When Pb substituting for Sn in CaLaAuSn (space group F-43m) (1 in 8) is calculated with DFT (PBEsol), the substitution energy is 0.30 eV. When the (100) surface of PbSn2Te3 (space group Immm) (9.0 Å film) is calculated with HSEsol+SOC (remark: doubtful: it includes the strain energy of another functional's geometry), the surface energy is 0.27 J/m2. When a neutral Se vacancy (site 2 of 2) in Y4AsSe3 (space group Cmmm) (32-atom cell, from the pure elements) is calculated with r2SCAN meta-GGA, the formation energy is 4.43 eV. When a neutral Sn vacancy in MnPt9Sn2 (space group P4/mmm) (24-atom cell) is calculated with PBEsol+DMFT, the largest lasting moment of a d shell in the paramagnet is 4.077 μB and the largest instantaneous moment of a d shell is 4.160 μB.